Pt5 S4 [P2$_{1}$/c, monoclinic] was studied in r²SCAN+SOC (remark: doubtful: it includes the strain energy of another functional's geometry), where its heat of formation equals -0.4 eV atom⁻¹. Ba2BiSbO6 [R-3] was studied in rMS-RPBEl, where its heat of formation equals -1.9 eV atom⁻¹.